First-principles data

- Rh3Cu6InSn2 (C2/m, no. 12): r2SCAN average nearest-neighbor distance around In (CN = 12) 2.722 Å, average nearest-neighbor distance around Sn (CN = 12) 2.718 Å
- RbKO (R-3m, no. 166): PET-OMat-S (machine-learned potential) (remark: doubtful: it relaxed to a cell whose proportions differ from the given one's by over 8%; without LO-TO splitting) maximum zone-center phonon frequency (no LO-TO splitting) 269 cm⁻¹
- LiRh (P-6m2, no. 187): HISS (remark: doubtful) Fermi velocity averaged over the Fermi surface 6.386 10⁵ m/s
- 3R-MoSe2, -1% [11-20] uniaxial strain: rVV10 atomic volume 21.2 Å³ per atom